Computed values

Crystal & Symmetry & Case & Functional & Remark & Result \\
\hline
VSnSe4 & - & 2D sheet, -2% in-plane uniaxial strain perpendicular to the shortest lattice vector & WC & - & density of states within about 0.2 eV of the Fermi energy 0.484 states/eV per atom \\
WZrSe4 & P3m1 & - & vdW-DF-C09 & - & V/N 22.1 Å³/atom \\
CoNiAl2 & P2/m & under biaxial strain of -1.5% in the (010) plane & DFT-PBEsol & - & V/N 11.9 Å³/atom \\
AlBSb2 & C2/m & - & rVV10 & - & V/N 24.3 Å³/atom \\
Mo4SSeTe6 & Pm & - & PET-MAD-S 1.6 (machine-learned potential) & doubtful: it includes the strain energy of another functional's geometry & E_form -0.42 eV/atom \\
SnF4 & I4/mmm & +1.6% biaxial strain in the (001) plane & DFT (LDA) & - & average electron effective mass 0.55 mₑ \\
Pb2ZrSnO6 & P4mm & -1.2% [001] uniaxial strain & DFT-PBEsol & - & average electron effective mass 0.34 mₑ \\
hcp Cu & - & under biaxial strain of +2.4% in the (11-20) plane & DFT-PBEsol & without LO-TO splitting & highest Γ-point phonon frequency 233 cm^-1 \\
Co3NiSi8 & R-3m & +1% [11-20] uniaxial strain & DFT (LDA) & - & density of states within about 0.4 eV of the Fermi energy 0.285 states/eV per atom \\
FeSe & R-3m & with the lattice vectors of MnSe & DFT-PBEsol & - & avg. NN distance r_NN 2.649 angstrom; average nearest-neighbor distance at the 6-coordinate Fe site 2.649 angstrom \\
TiVO4 & Pc & - & DFT-PBEsol & - & spin polarization around the Fermi energy 82.45 %; highest spin moment of any atom 0.922 μ_B \\
GeSSe & - & 2D sheet & CHGNet 0.3.0 (machine-learned potential) & - & softest optical mode frequency at q = 0 (negative if unstable) 111.7 cm^-1 \\